{"formula": "LaNiGe2", "sg": "Pnma", "case": "(001) surface, 5.2 Å film", "xc": "r2SCAN+rVV10", "remark": "doubtful", "DOS near EF (about ±0.2 eV) [states/eV per atom]": 0.454}
{"formula": "ordered In₀.₆₂₅Al₀.₃₇₅As", "sg": "Cm, #8", "case": "Fe incorporated on the Al sublattice (site 2 of 3), 1/6 substitution", "xc": "HSE06", "remark": "doubtful: it includes the strain energy of another functional's geometry", "energy of substitution [eV]": 1.7}
{"formula": "Co₂NbSc", "sg": "P4/mmm, #123", "xc": "PET-OMat-S (machine-learned potential)", "remark": "without LO-TO splitting", "top zone-centre optical mode [cm^-1]": 267}
{"formula": "GaLa₃O", "sg": "R3̄m, #166", "case": "S incorporated on the O sublattice, 1/7 substitution", "xc": "r²SCAN", "a-axis lattice constant [Å]": 7.169, "unit-cell parameter c [Å]": 8.787, "mean dopant-site bond length (CN = 6) [Å]": 2.697, "volume change per atom [%]": 3.783}
{"formula": "BaGa₂Ir", "sg": "P6₃/mmc, #194", "case": "Pb incorporated on the Ga sublattice, 1/16 substitution", "xc": "PBEsol", "DOS near EF (about ±0.4 eV) [states/eV per atom]": 0.666}
{"formula": "ordered Mg₀.₂₅Zn₀.₇₅Se₀.₇₅Te₀.₂₅", "sg": "P3m1, #156", "xc": "PBEsol", "CBM effective mass [m0]": 0.11}
{"formula": "ZrNi2Si2", "sg": "I4/mmm", "case": "Ga substituting for Ni, 1 in 10", "xc": "MACE-MPA-0 (machine-learned potential)", "energy of substitution [eV]": 1.4}
{"formula": "C₂HfTa", "sg": "R3̄m, #166", "case": "neutral Hf vacancy defect, 28-site supercell", "xc": "LDA", "DOS near EF (about ±0.4 eV) [states/eV per atom]": 0.218}
{"formula": "CdZn2S3", "sg": "R3m", "case": "(11-20) surface, 3.9 Å film", "xc": "HSE06", "avg. NN distance rNN [Å]": 2.292, "extent of the slab's atomic coordinates along the surface normal [Å]": 2.600, "separation of the closest pair of atoms [Å]": 2.258}
{"formula": "F₂OPb₂", "sg": "P4₂/nmc, #137", "case": "(100) face, 8.2 Å slab", "xc": "r²SCAN", "electron affinity [eV]": 2.6}
{"formula": "PtS₂", "case": "neutral Pt on the S site in a sheet, supercell size: 36 atoms, chemical potential limit: S-rich", "xc": "HSE06", "energy of formation [eV]": 3.2}
{"formula": "Mn2B", "sg": "I4/mcm", "case": "V substituting for Mn, 1 in 16", "xc": "r²SCAN", "DOS near EF (about ±0.4 eV) [states/eV per atom]": 0.906}
{"formula": "Sc2TiPt9", "sg": "P4/mmm", "case": "neutral Pt vacancy (site 2 of 4), 24-atom cell", "xc": "BEEF-vdW", "DOS near EF (about ±0.4 eV) [states/eV per atom]": 0.511}
{"formula": "ordered Hg₀.₃₇₅Zn₀.₆₂₅S", "sg": "Pm, #6", "case": "neutral Hg vacancy defect (site 1 of 3), 32-site supercell", "xc": "HSE06", "remark": "doubtful: the moment doesn't fit the electron count, so bands are partly filled on this k-mesh", "calculated largest spacing between adjacent energy levels near the Fermi level [eV]": 1.525, "calculated E_LUMO − E_HOMO [eV]": 0.000, "net μ_spin per cell [μ_B]": 1, "largest on-site spin moment [μ_B]": 0.357}
{"formula": "K2NiF4-type Ba₂O₄Sn", "case": "C incorporated on the O sublattice (next to 1 Sn), doped with 25% carbon", "xc": "PBEsol", "net μ_spin per cell [μ_B]": 2, "largest on-site spin moment [μ_B]": 1.164}
{"formula": "AuMg₂Rh", "sg": "Fm3̄m, #225", "xc": "MS1", "DOS near EF (about ±0.2 eV) [states/eV per atom]": 0.468, "average electron speed at the Fermi level [10⁵ m/s]": 5.856}
{"formula": "COTi₂", "sg": "I4₁/amd, #141", "case": "(110) face, 9.0 Å slab", "xc": "SCAN+rVV10", "calculated band gap Eg [eV]": 0.0}
{"formula": "InGa2AlAs4", "sg": "C2/m", "case": "neutral In vacancy, 32-atom cell, from the pure elements", "xc": "HSE06", "remark": "doubtful: it includes the strain energy of another functional's geometry", "energy of formation [eV]": 1.0}
{"formula": "AgBiYb", "sg": "P6₃mc, #186", "case": "In incorporated on the Bi sublattice, 1/12 substitution", "xc": "MS-PBEl", "DOS near EF (about ±0.4 eV) [states/eV per atom]": 0.183}
{"formula": "CuZrF6", "sg": "C2/m", "case": "(001) surface, 4.1 Å film", "xc": "HSE06", "remark": "doubtful", "magnetization M [Bohr magnetons per atom]": 0.1}
{"formula": "Zr6BI12", "sg": "R-3", "case": "Nb substituting for Zr, 1 in 12", "xc": "PBEsol", "remark": "doubtful: the average over energy may be far from the value at the Fermi level itself, and can even change the other way", "DOS near EF (about ±0.4 eV) [states/eV per atom]": 0.235}
{"formula": "ScSbO4", "sg": "I41md", "case": "Sn substituting for Sb, 1 in 4", "xc": "PET-OMat-S (machine-learned potential)", "energy of substitution [eV]": 1.1}
{"formula": "ordered AlP₀.₂₅As₀.₂₅Sb₀.₅", "sg": "Amm2, #38", "case": "C incorporated on the P sublattice, 1/4 substitution", "xc": "PBEsol+D3(BJ)", "calculated largest spacing between adjacent energy levels near the Fermi level [eV]": 0.258, "calculated E_LUMO − E_HOMO [eV]": 0.000}
{"formula": "Co₃Ni₃Pd", "sg": "I4mm, #107", "case": "(100) face, 3.8 Å slab", "xc": "r²SCAN", "surface formation energy [J/m²]": 2.3}